PBE0-D3(BJ) run on gas-phase reaction Hf(MeCp)(OtBu)3 → Hf(MeCp)(OH)(OtBu)2 + Me2C=CH2 (remark: not checked against measurements) finished: ΔH_rxn at 298 K = 80.3 kJ/mol, entropy of reaction at 298 K and 1 bar = 184 J/(mol K)
LAK on r²SCAN geometries run on amorphous multicomponent oxide with In, Ga and Zn cations in a mole ratio of 1:1:4, O atom (bonded to 1 Ga and 3 Zn at 1.91 to 2.00 Å), defect-free, quenched sample 1 (remark: such values missed their lab check; a learned potential made the glass) finished: C_Q(¹⁷O) = 2.06 MHz
transition-state theory on optB88-vdW//r²SCAN+rVV10 run on amorphous Al₂O₃ with 7.2 OH per 100 Å² of surface, reaction O-H* + MoO2Cl2 → O-MoO2Cl* + HCl at a full inhibitor layer of isopropanol (bound by iPrOH + OH* → C3H7O* + H2O; 3.6 per nm²), 1.11 nm² cell, gas at 10 Pa (remark: not checked against measurements; one patch of a glass that a learned potential made; the slab has a lower form; with estimated vibrations) finished: log10(r_net / s⁻¹) per site at 250 °C, competing reactions neglected = -1.1, log10(r_net / s⁻¹) per site at 400 °C, competing reactions neglected = -1.2, log10(r_net / s⁻¹) per site at 550 °C, competing reactions neglected = -1.2
r²SCAN+rVV10 run on Mo_2/Si(100)-(2×1) with each dimer capped by one OH and one H, all OH groups lying along one side of the row, lowest form found, including any reaction with the surface (remark: an atom lies within the surface; it reacts with the surface, and a lower structure may well be missing) finished: smallest Mo-Mo separation within the cluster = 2.16 Å, min. distance to a surface hydrogen atom = 1.71 Å, net Hirshfeld spin moment of the cluster = 0.3 μ_B, cluster/support interaction energy with the isolated cluster kept at its adsorbed geometry (positive for attraction) = 4.20 eV
PBEsol ΔSCF on r²SCAN+rVV10 geometries run on bare MgO(100) surface, C atom (bonded to 3 H and Al; one of 2 alike) of intact adsorbed AlMe2Cl, coverage 0.71 per nm² (remark: not checked against measurements) finished: C 1s photoelectron binding-energy shift ΔEb, taking C bonded to 3 H and Al in gaseous AlCl(CH3)2 as zero = -2.04 eV
r²SCAN+rVV10//rev-vdW-DF2 run on the reaction Al(CH3)* + H* → Al* + CH4* on Ru(0001) (remark: the same calculation in rev-vdW-DF2 missed its lab check) finished: activation barrier with respect to the separately adsorbed reactants = 1.84 eV
DFT-r2SCAN run on elemental rhodium (Rh) in Fm3̄m, free-standing (110) slab, 0.27 nm thick,, 2 atomic layers, 300 K, current along [1-10] (remark: not checked against measurements) finished: width-normalized ballistic conductance = 6.98 G₀/nm, ballistic conductance normalised to cross-sectional area = 2.01 ×10¹⁵ S/m², ballistic conductance per unit area relative to bulk = 0.869, conductivity ratio σ/σ_bulk assuming equal, constant relaxation times = 0.843
ωB97M-V//ωB97X-D3(BJ) run on the gas-phase dissociation Ir(EtCp)(C2H4)⁺ → Ir(EtCp)⁺ + C2H4 (remark: not checked against measurements) finished: ΔE_diss(0 K) = 2.47 eV
DFT-r2SCAN run on h-BN in P63/mmc, vacancy of B, at the measured lattice, charge -3 finished: 2-atom average of the B net atomic charge (Bader) at 2.9 Å from the defect center = 2.24 e, Bader partial charge q on one nitrogen atom lying 2.9 Å from the defect center = -2.20 e, Bader partial charge q on one boron atom lying 3.4 Å from the defect center = 2.19 e, 3-atom average of the N net atomic charge (Bader) at 3.9 Å from the defect center = -2.20 e
ωB97X-D3(BJ) run on gaseous CrOF4, name: tetrafluorooxochromium finished: Cr–O interatomic distance = 1.500 Å, Cr(center)–F(ligand) distance = 1.720 Å, smallest fluorine–chromium–fluorine angle = 86 deg, maximum F-Cr-F angle = 150 deg, F–Cr–O angle = 105 deg
ωB97M-V//ωB97X-D3(BJ) run on gas-phase dissociation Al(vinyl)3⁻ → Al(vinyl)2 + C2H3⁻ (remark: not checked against measurements) finished: ΔE_diss(0 K) = 3.48 eV
transition-state theory on optB88-vdW//r²SCAN+rVV10 run on W(110) (clean surface), reaction Hf(NMe2)4 → Hf(NMe2)3* + NMe2* (Hf(NMe2)4 = tetrakis(dimethylamido)hafnium) at a full inhibitor layer of pyridine (bound by pyridine → C5H4N* + ½ H2; 4.7 per nm²), 1.48 nm² cell, gas at 10 Pa (remark: not checked against measurements; a higher saddle may lie on the way; an unconfirmed saddle; the inhibitors move aside, over an unknown barrier; with estimated vibrations) finished: log10 of the first-order rate constant for reaction of the adsorbed species, in s⁻¹, at 250 °C = -23.8
LDA on r²SCAN geometries run on vanadium metal (V) in Im3̄m, γ-line for a rigid shift of 1/2[11̄1] on the (110) plane, under 3% compressive strain along the plane's normal, counting the work against that constant stress (remark: not checked against measurements) finished: unstable stacking-fault energy, relaxed only along the normal = 850 mJ/m²
r²SCAN+rVV10 run on Al₀.₇₅Sc₀.₂₅N:Ga (8.33 cat%), layered hexagonal structure with the layers fixed flat, clamped to the wurtzite phase's (0001) plane at -3% biaxial strain, one quasi-random Al32Sc12Ga4N48 cell finished: average volume per cation = 19.98 Å^3, unit-cell c/a ratio = 1.510, average in-plane normal stress, (σ1 + σ2)/2, tension positive = -49.1 GPa
ωB97M-V//ωB97X-D3(BJ) run on Cl⁻ formation from gas-phase GeHFCl⁻ by neutral loss of GeHF (remark: not checked against measurements) finished: ΔE_diss(0 K) = 1.80 eV
HSE06 ΔSCF on r²SCAN+rVV10 geometries run on hydroxylated hexagonal La₂O₃(0001) (10.0 OH/nm²), surface O atom (bonded to 2 La, and to Hf of the adsorbate; 0.2 Å below the adsorbate-free surface's top heavy atom; one of 2 alike) beside the adsorbed product of the step O-H* + O-Hf(NEtMe)3* → (O)2Hf(NEtMe)2* + HNEtMe (earlier: Hf(NEtMe)4 binds at O-H and loses NEtMe as HNEtMe), coverage 0.83 per nm² (remark: its lab check passed, but had no case like this; one of several forms of this termination; the surface is metastable, as it has a lower form; the substrate's O line converged slowly; the product may have lower forms; a little less sure, as it converged slowly) finished: O 1s binding energy shift relative to the substrate peak = 0.47 eV
HSE06 on r²SCAN geometries run on InGaZnO₄ (amorphous, low density, 4.75 g/cm³), O atom (neighbours Ga at 1.85 Å (which has 4 O), Zn at 1.91 Å (3 O), Ga at 1.92 Å (3 O); 3.1 Å from the defect) at an O vacancy (charge +1; the missing O was bonded to 1 Ga and 2 Zn; nearest metals Ga at 1.8 Å, Zn at 2.6 Å, Zn at 2.8 Å, In at 3.0 Å and Ga at 3.7 Å) (remark: not checked against measurements; a learned potential made the glass; this form is never the stable one in HSE06) finished: A_iso(¹⁷O) = -100 MHz, ¹⁷O hyperfine tensor eigenvalue closest to zero = -86.0 MHz, intermediate-magnitude principal value of the ¹⁷O hyperfine tensor = -87.0 MHz, largest-magnitude ¹⁷O A-tensor principal component = -127 MHz
LAK on r²SCAN geometries run on amorphous multicomponent oxide with In, Ga and Zn cations in a mole ratio of 1:3:6, In atom (neighbours O at 2.06, 2.11, 2.13, 2.18 and 2.22 Å; nearest metal Zn at 2.99 Å; 3.53 Å from the defect) at an O vacancy (charge +1; the missing O was bonded to 3 In and 1 Zn; nearest metals In at 2.3 Å, Zn at 2.5 Å, In at 2.5 Å, In at 2.6 Å and In at 3.0 Å) (remark: not checked against measurements; a learned potential made the glass; it may ionize in a larger cell; the isotropic part lacks core polarization; this form is never the stable one in HSE06) finished: ¹¹⁵In hyperfine tensor average (Axx + Ayy + Azz)/3 = 91.0 MHz, principal hyperfine parameter Aii of ¹¹⁵In (smallest in magnitude) = 89.0 MHz, second-strongest principal hyperfine coupling to the indium-115 nucleus = 91.0 MHz, largest-magnitude principal value of the ¹¹⁵In hyperfine tensor = 93.0 MHz
harmonic transition-state theory on r²SCAN+rVV10//rev-vdW-DF2 run on step in which adsorbed MoCl₄ and adsorbed B react to give adsorbed MoCl₃ and adsorbed BCl on Mo(321) (remark: the same calculation in rev-vdW-DF2 missed its lab check on barriers; a lower path, on which other bonds change too, may exist; a reactant or product has no intact minimum) finished: log10(kf/s⁻¹) at 200 °C, per site at unit coverages = -0.1, log10(kf/s⁻¹) at 300 °C, per site at unit coverages = 2.0, log10(kf/s⁻¹) at 400 °C, per site at unit coverages = 3.5
LAK with a full core hole on r²SCAN geometries run on amorphous In-Zn oxide (In:Zn = 1:1), O atom (neighbours Zn at 1.96 Å (which has 4 O), In at 2.03 Å (5 O), In at 2.13 Å (5 O); 2.53 Å from the defect) at an O vacancy (charge +2; the missing O was bonded to 4 In; nearest metals In at 2.1 Å, In at 2.3 Å, In at 2.6 Å, In at 2.7 Å and Zn at 3.0 Å) (remark: such values missed their lab check; a learned potential made the glass; includes a lasting rearrangement of the glass) finished: E_onset(with defect) − E_onset(without defect) for the same atom's O K-edge absorption = -0.79 eV, E_centroid(with defect) − E_centroid(without defect) for the same atom's O K-edge absorption = -0.10 eV
ωB97X-D3(BJ) run on gaseous InH2(NiPr2)⁺, doublet, cation of: (diisopropylamido)dihydridoindium finished: Hirshfeld charge on In = 0.61 e, net Hirshfeld charge on each monatomic H ligand of the central In = -0.08 e, Hirshfeld charge on the diisopropylamido ligand = 0.56 e, Hirshfeld Nα − Nβ for the In atom = 0.01, Hirshfeld spin population ρ_spin of each single-atom H substituent on the central In = 0.01, Hirshfeld spin population on the diisopropylamido ligand = 0.97
r²SCAN+rVV10 on rev-vdW-DF2 geometries run on adsorbate-free Cu(111) surface, ordered monolayer of the phosphonic acid C6H7O3P (R-PO(OH)2 → RPO3* + H2, R = phenyl), 4.55 molecules per nm², 2 per cell (remark: this kind of calculation missed its lab check; such changes were mostly too negative) finished: overlayer-induced change in work function ΔW = -1.31 eV
rev-vdW-DF2//r²SCAN+rVV10 run on surface obtained from bare a-HfO₂ by exchanging 2.5 O per nm² for 2 F apiece, removal of one surface atom as HfF4(g), 1.20 nm² cell (remark: not checked against measurements; a rebuilt layer, which a real surface needn't reach; an upper bound; one patch of a glass that a learned potential made) finished: energy cost of removal at the easiest site found, with any ligands abstracted from the surface = 5.35 eV
RPBE on rescaled r²SCAN geometries run on ruthenium monoaluminide (RuAl) in Pm3̄m, free-standing [111] nanowire (d = 0.96 nm), 28 atoms per repeat, as Al14Ru14 (remark: this method missed its lab check on elements' work functions) finished: work function = 4.37 eV
r²SCAN+rVV10 run on ZrO₂:Fe (Pca2₁, 18.8% cation-site substitution, 4.69% of O sites vacant for charge balance), stress-free, one quasi-random Zr26Fe6O61 cell, uniform polarization reversal through the tetragonal structure (remark: includes an atom's hop to another site; an electronic state is unsure) finished: mean anion displacement relative to the cations = 0.406 Å, path-averaged dynamical charge of the anion = -1.98 e
RPBE//r²SCAN+rVV10 run on H-covered (0001) surface of GaN, reaction AlCH3(g) → AlCH3* (adsorption of a growth species), H on three top atoms in four, 1.05 nm² cell (remark: not checked against measurements) finished: Ead (< 0 for a bound adsorbate) = -2.19 eV
TASK run on O vacancy decorated with 2 Cl atoms near the amorphous Al₂O₃/amorphous InGaZnO₄ interface, 0.2 Å into the amorphous InGaZnO4 from interface 1 (remark: one site in one model; one charge is only metastable; the glass itself may hold the carrier; the same calculation in HSE06 missed its lab check) finished: Fermi level above the amorphous InGaZnO₄ VBM at which charge states +1 and 0 have equal formation energy = -0.18 eV
r²SCAN ΔSCF on r²SCAN+rVV10 geometries run on TiSi₂(001) (Strukturbericht C54, clean surface), O atom (in ClMoO2; bonded to Mo, and to Si and Ti of the surface) of reacted MoO2Cl2 (split into ClMoO2 (on Si and Ti) and Cl (on Ti)), coverage 0.64 per nm² (remark: not checked against measurements; the thin slab distorts; the surface is metastable, as it has a lower form; other products may be lower) finished: O 1s binding energy shift relative to O bonded to Mo in gas-phase MoO₂Cl₂ (work function of the adsorbate-free surface added) = -4.11 eV, O 1s XPS shift due to initial-state effects, relative to Mo-bound O in MoO₂Cl₂ vapor, after adding the work function of the surface without adsorbate = -1.35 eV, O 1s core-level shift minus its initial-state part, both relative to O bonded to Mo in gas-phase MoO₂Cl₂ and with the adsorbate-free surface work function added = -2.76 eV
r²SCAN+rVV10//rev-vdW-DF2 run on SiHCl* dissociation to SiH* + Cl* on Si-terminated IrSi(011) (cell axes ordered b < a < c) (remark: the same calculation in rev-vdW-DF2 missed its lab check; no saddle, as the path falls straight to the products) finished: activation energy along the proposed path, from the adsorbed reactant = 0.26 eV
scalar-relativistic Hartree-Fock run on an isolated pair of neutral Be and Na atoms, lowest electronic state found, head-on collision, by centre-of-mass energy (remark: not checked against measurements) finished: minimum internuclear distance at a collision energy of 1000 eV = 0.2092 Å, minimum internuclear distance at a collision energy of 3000 eV = 0.1114 Å
r²SCAN with HSE06 band edges run on Al₇BN₈ in Cm, tin at the boron position, an ordered alloy, in the growth that favours it most, with chemical potentials relative to the elements of 0 eV for Sn and -1.72 eV for B (remark: the host itself is unstable; the chemical potentials are unsure; not converged with the cell's size; not checked against measurements) finished: ΔEf(q = +1) with the Fermi energy at the VBM = -3.05 eV, ΔEf(q = 0) with the Fermi energy at the VBM = 1.04 eV, ΔEf(q = -1) with the Fermi energy at the VBM = 4.72 eV, energy of defect formation with the Fermi level at the gap centre = -0.50 eV
DFT-PBEsol run on lone Ir adatom on an Co-doped Ir(111) surface (1/4 of top-layer sites substituted) (remark: the added element's arrangement is assumed) finished: d_min(adatom–Co) at the lowest-energy adsorption site = 2.30 Å, adatom height at the lowest-energy site, relative to the outermost atom of the clean surface = 1.55 Å, net atomic charge from Bader analysis at the most stable site = -0.14 e, abs(μ_spin) on the adatom (Hirshfeld, lowest site) = 0.69 μ_B